Relaxed structures from a DFT study of N2 adsorbed on Mo(110) precovered with 2.7 CH2CHCH2 per nm²

They can include metastable forms and reference structures, such as a clean host or a free molecule. Learned potentials proposed many of the starting structures, and made any amorphous part.

A slab (C9H15Mo64N2), relaxed in rev-vdW-DF2 with the first 32 atoms held:
90
Lattice="10.9074 0 0 -3.6358 10.2836 0 0 0 22.5" pbc="T T F"
Mo 0 0 6
Mo 2.727 0 6
Mo 5.454 0 6
Mo 8.181 0 6
Mo -0.909 2.571 6
Mo 1.818 2.571 6
Mo 4.545 2.571 6
Mo 7.272 2.571 6
Mo -1.818 5.142 6
Mo 0.909 5.142 6
Mo 3.636 5.142 6
Mo 6.363 5.142 6
Mo -2.727 7.713 6
Mo 0 7.713 6
Mo 2.727 7.713 6
Mo 5.454 7.713 6
Mo 0.909 1.285 8.226
Mo 3.636 1.285 8.226
Mo 6.363 1.285 8.226
Mo 9.089 1.285 8.226
Mo 0 3.856 8.226
Mo 2.727 3.856 8.226
Mo 5.454 3.856 8.226
Mo 8.181 3.856 8.226
Mo -0.909 6.427 8.226
Mo 1.818 6.427 8.226
Mo 4.545 6.427 8.226
Mo 7.272 6.427 8.226
Mo -1.818 8.998 8.226
Mo 0.909 8.998 8.226
Mo 3.636 8.998 8.226
Mo 6.363 8.998 8.226
Mo 7.267 2.545 10.446
Mo 4.546 2.568 10.442
Mo -0.004 7.748 10.436
Mo 2.736 0.004 10.464
Mo 5.455 0.001 10.477
Mo 1.817 2.55 10.452
Mo 9.981 2.592 10.475
Mo -1.813 5.144 10.475
Mo 0.907 5.146 10.47
Mo 3.643 5.127 10.452
Mo 6.365 5.143 10.489
Mo -2.706 7.695 10.478
Mo 2.738 7.704 10.456
Mo 5.461 7.72 10.468
Mo -3.632 10.28 10.486
Mo 4.532 10.277 10.469
Mo 0.896 1.333 12.604
Mo 3.642 1.29 12.64
Mo 6.33 1.388 12.632
Mo 8.162 3.815 12.646
Mo 2.734 3.882 12.629
Mo 5.48 3.852 12.63
Mo -0.852 6.461 12.637
Mo 1.818 6.451 12.562
Mo 0.953 8.928 12.623
Mo 6.385 8.935 12.614
Mo 3.64 9.02 12.643
Mo 9.095 1.216 12.734
Mo 0.05 3.808 12.653
Mo 4.537 6.387 12.74
Mo 7.27 6.474 12.657
Mo -1.808 9.073 12.75
N -1.191 4.798 13.967
N 8.557 5.447 14.008
C 2.183 0.491 14.396
C 2.971 5.537 14.373
C 5.096 9.813 14.398
H 3.206 0.972 14.643
C 7.791 1.822 14.555
H 2.813 4.42 14.629
C 5.417 5.271 14.601
C -0.486 8.494 14.569
H 4.068 9.352 14.649
H 6.752 1.388 14.724
H 5.263 4.149 14.73
H 0.55 8.938 14.724
H 1.398 1.165 14.822
H 2.093 6.091 14.793
H 5.878 9.134 14.826
C 8.869 0.906 14.882
C 4.239 6.057 14.887
C -1.57 9.401 14.894
H 7.845 2.812 15.035
H -0.529 7.505 15.049
H 6.343 5.581 15.097
H 9.648 1.173 15.599
H 4.254 6.876 15.611
H -2.344 9.134 15.618

A slab (C9H15Mo64N2), relaxed in rev-vdW-DF2 with the first 32 atoms held:
90
Lattice="10.9074 0 0 -3.6358 10.2836 0 0 0 22.5" pbc="T T F"
Mo 0 0 6
Mo 2.727 0 6
Mo 5.454 0 6
Mo 8.181 0 6
Mo -0.909 2.571 6
Mo 1.818 2.571 6
Mo 4.545 2.571 6
Mo 7.272 2.571 6
Mo -1.818 5.142 6
Mo 0.909 5.142 6
Mo 3.636 5.142 6
Mo 6.363 5.142 6
Mo -2.727 7.713 6
Mo 0 7.713 6
Mo 2.727 7.713 6
Mo 5.454 7.713 6
Mo 0.909 1.285 8.226
Mo 3.636 1.285 8.226
Mo 6.363 1.285 8.226
Mo 9.089 1.285 8.226
Mo 0 3.856 8.226
Mo 2.727 3.856 8.226
Mo 5.454 3.856 8.226
Mo 8.181 3.856 8.226
Mo -0.909 6.427 8.226
Mo 1.818 6.427 8.226
Mo 4.545 6.427 8.226
Mo 7.272 6.427 8.226
Mo -1.818 8.998 8.226
Mo 0.909 8.998 8.226
Mo 3.636 8.998 8.226
Mo 6.363 8.998 8.226
Mo 1.808 2.552 10.441
Mo -0.001 7.726 10.409
Mo 5.467 0.018 10.468
Mo 10.893 0.009 10.484
Mo 7.29 2.544 10.456
Mo -0.903 2.589 10.468
Mo 4.538 2.564 10.471
Mo -1.812 5.145 10.471
Mo 0.914 5.147 10.47
Mo 3.644 5.127 10.454
Mo 6.358 5.137 10.496
Mo -2.711 7.706 10.486
Mo 2.717 7.718 10.487
Mo 5.459 7.716 10.463
Mo -0.901 10.277 10.489
Mo 4.533 10.262 10.46
Mo 3.585 1.35 12.611
Mo 6.321 1.312 12.632
Mo 0.033 3.833 12.623
Mo 5.512 3.833 12.643
Mo 8.143 3.823 12.65
Mo 2.713 3.877 12.643
Mo -0.837 6.464 12.616
Mo 1.822 6.452 12.573
Mo 6.399 8.932 12.622
Mo 3.7 9.017 12.63
Mo 0.907 1.238 12.667
Mo 9.071 1.266 12.727
Mo 4.519 6.386 12.743
Mo 7.265 6.476 12.655
Mo 0.91 8.959 12.724
Mo -1.826 9.082 12.659
N -1.197 4.821 13.974
N 8.555 5.488 13.968
C 4.712 0.393 14.392
C 2.962 5.536 14.396
C 5.266 9.872 14.41
H 3.822 1.085 14.643
C -0.467 1.57 14.619
H 2.811 4.418 14.645
C 5.41 5.267 14.6
C -0.453 8.688 14.59
H 5.257 4.144 14.731
H 6.142 9.172 14.672
H 0.415 0.878 14.784
H 5.625 0.852 14.843
H 2.088 6.082 14.829
H -1.342 9.375 14.756
H 4.335 9.423 14.838
C 9.142 0.961 14.886
C 4.237 6.054 14.896
C 0.841 9.304 14.872
H -0.317 2.532 15.121
H 6.338 5.575 15.092
H -0.609 7.725 15.097
H 8.448 1.43 15.588
H 4.265 6.873 15.62
H 1.524 8.851 15.595

A slab (C9H15Mo64N2), relaxed in rev-vdW-DF2 with the first 32 atoms held:
90
Lattice="10.9074 0 0 -3.6358 10.2836 0 0 0 22.5" pbc="T T F"
Mo 0 0 6
Mo 2.727 0 6
Mo 5.454 0 6
Mo 8.181 0 6
Mo -0.909 2.571 6
Mo 1.818 2.571 6
Mo 4.545 2.571 6
Mo 7.272 2.571 6
Mo -1.818 5.142 6
Mo 0.909 5.142 6
Mo 3.636 5.142 6
Mo 6.363 5.142 6
Mo -2.727 7.713 6
Mo 0 7.713 6
Mo 2.727 7.713 6
Mo 5.454 7.713 6
Mo 0.909 1.285 8.226
Mo 3.636 1.285 8.226
Mo 6.363 1.285 8.226
Mo 9.089 1.285 8.226
Mo 0 3.856 8.226
Mo 2.727 3.856 8.226
Mo 5.454 3.856 8.226
Mo 8.181 3.856 8.226
Mo -0.909 6.427 8.226
Mo 1.818 6.427 8.226
Mo 4.545 6.427 8.226
Mo 7.272 6.427 8.226
Mo -1.818 8.998 8.226
Mo 0.909 8.998 8.226
Mo 3.636 8.998 8.226
Mo 6.363 8.998 8.226
Mo 8.199 0.022 10.439
Mo -0.004 7.713 10.438
Mo 5.472 7.722 10.427
Mo 5.447 0.004 10.478
Mo -0.904 2.573 10.481
Mo 1.849 2.552 10.474
Mo 4.544 2.567 10.469
Mo 7.235 2.592 10.473
Mo 0.886 5.13 10.455
Mo 3.654 5.129 10.482
Mo 6.368 5.167 10.465
Mo 9.076 5.159 10.462
Mo -2.722 7.712 10.474
Mo 2.739 7.702 10.472
Mo -3.623 10.269 10.464
Mo -0.924 10.261 10.457
Mo 6.408 1.3 12.629
Mo 9.032 1.289 12.596
Mo 0.036 3.831 12.602
Mo 2.683 3.822 12.623
Mo -0.931 6.408 12.649
Mo 1.785 6.387 12.586
Mo 7.145 6.454 12.622
Mo -1.698 8.973 12.63
Mo 3.619 8.979 12.626
Mo 6.391 9.005 12.619
Mo 3.614 1.18 12.652
Mo 0.838 1.262 12.743
Mo 8.252 3.867 12.74
Mo 5.488 3.967 12.657
Mo 4.446 6.51 12.745
Mo 0.95 8.958 12.664
N 5.046 2.128 13.958
N 4.057 3.013 13.961
C 10.281 0.36 14.395
C -1.222 4.761 14.405
C 7.203 4.891 14.528
C 1.85 0.229 14.553
C 3.136 6.437 14.579
C 2.538 8.908 14.578
H 6.552 9.522 14.637
H -1.115 5.883 14.655
H 7.261 6.016 14.7
H 2.018 6.276 14.704
C 3.54 7.834 14.746
H -1.849 9.389 14.72
H 9.382 0.871 14.823
H -0.33 4.243 14.839
H 1.48 8.555 14.772
C 0.628 0.944 14.884
C 8.424 4.18 14.879
H 2.766 0.606 15.036
H 6.286 4.511 15.011
H 3.633 5.68 15.2
H 2.722 9.812 15.173
H 4.388 8.045 15.405
H 0.622 1.764 15.605
H 8.42 3.363 15.604
